Within r2SCAN, CaAgO$_{2}$ (#12) is found to have an imaginary dielectric function ε$_{2}$ (interband only) at 0.5 eV of 23, an imaginary dielectric function ε$_{2}$ (interband only) at 0.75 eV of 35, an imaginary dielectric function ε$_{2}$ (interband only) at 1 eV of 20, an imaginary dielectric function ε$_{2}$ (interband only) at 1.25 eV of 10, an imaginary dielectric function ε$_{2}$ (interband only) at 1.5 eV of 6.7 and an imaginary dielectric function ε$_{2}$ (interband only) at 2 eV of 7.2.

Within r2SCAN+U, double perovskite Sr$_{2}$CoNbO$_{6}$ (#225) is found to have a pressure coefficient of the band gap dE_g/dP of 17.3 meV/GPa, a calculated bandgap volume deformation potential α$_{V}$ of -3.25 eV, a calculated direct-gap volume deformation potential a$_{V}$ of -3.31 eV and a bulk modulus of elasticity of 188 GPa.

Ba$_{2}$RhAg (#160) was studied in r2SCAN+rVV10, where its Rh–Ag nearest-neighbor distance equals 2.66 Å, its Ba–Ag nearest-neighbor distance equals 3.33 Å and its Ba–Rh nearest-neighbor distance equals 3.33 Å.

C10H10Cl6N2Os (Ibam) was studied in r2SCAN+rVV10, where its Bader partial charge averaged over N sites equals -1.36 e, its Bader partial charge averaged over H sites equals 0.23 e, its Bader partial charge averaged over Os sites equals 1.53 e, its Bader partial charge averaged over C sites equals 0.20 e and its Bader partial charge averaged over Cl sites equals -0.53 e.

Na$_{3}$LiZr$_{2}$Se$_{6}$ (#12) was studied in r2SCAN, where its energy above the ground-state hull equals 0.0 meV/atom, its cohesive energy equals 4.16 eV atom⁻¹ and its ρ equals 4.37 g/cm3.

CsRhS$_{2}$ (#166) was studied in r2SCAN, where its calculated direct gap E$_{g}$^dir equals 1.49 eV.

Zn$_{3}$Al$_{7}$ (#12) was studied in r2SCAN, where its elastic constant C$_{11}$ equals 135 GPa, its elastic constant C$_{12}$ equals 71.9 GPa, its elastic constant C$_{13}$ equals 64.9 GPa, its elastic constant C$_{22}$ equals 128 GPa, its elastic constant C$_{23}$ equals 67.9 GPa and its elastic constant C$_{33}$ equals 134 GPa.

Within r2SCAN, LaPdGe (P-6m2) is found to have a worst-axis resistivity scaling figure of merit ρ$_{0}$ × λ of 20.4 ×10⁻¹⁶ Ω m².

Within r2SCAN+U, GaVMoO$_{6}$ (#102) is found to have a cell volume per atom of 10.3 Å³ per atom.

Sr$_{2}$ZnBiSb (#11) was studied in r2SCAN+rVV10, where its density of states at the Fermi energy equals 0.037 per eV per atom.

SrNiAuGa$_{2}$ (#129) was studied in r2SCAN, where its worst-axis resistivity scaling figure of merit ρ$_{0}$ × λ equals 33.0 ×10⁻¹⁶ Ω m².

ZrCu$_{2}$Zn$_{9}$ (#141) was studied in r2SCAN, where its width of the hyperbolic region equals 0.00 eV and its average interband ε₂ between 800 and 2500 nm equals 43.

Within r2SCAN, SrMg$_{2}$Au$_{3}$ (#63) is found to have a width of the hyperbolic region of 0.00 eV and an average interband ε₂ between 800 and 2500 nm of 40.

Sc$_{3}$ZnC$_{2}$ (#194) was studied in r2SCAN (remark: metallic, and in good metals electrons carry most of the heat), where its bulk/shear modulus ratio equals 4.81, its longitudinal elastic wave velocity (v$_{l}$) equals 5.15 km/s, its S-wave velocity V$_{S}$ equals 2.08 km/s, its average sound velocity equals 2.35 km/s, its Debye temperature θ$_{D}$ equals 279 K and its minimum lattice thermal conductivity κ$_{min}$ equals 0.82 W m⁻¹ K⁻¹.

Within r2SCAN+U, BaGdCuO$_{2}$(BO$_{3}$) (#100) is found to have a maximum integrated spin magnetization within an atomic sphere of 6.90 Bohr magnetons, an average spin splitting within 1 eV below the valence band maximum of 0.017 eV, an avg. spin splitting (CBM to CBM + 1 eV) of 0.009 eV and an altermagnetic stabilisation energy, min E$_{other}$ − min E$_{AM}$ of 0.0 meV per magnetic atom.

Within r2SCAN, HfNi4Ga (F-43m) is found to have a lightness (L*) of 78, an a* of 1, a CIE b* of -1 and a chroma (C*$_{ab}$) of 1.